Task: estimate the r²SCAN result for a neutral lithium-site vacancy (V_Li) in CsLiMgS2 in I-4m2 (25-atom host supercell, chemical potentials taken from the elemental phases).
Answer: formation energy 3.81 eV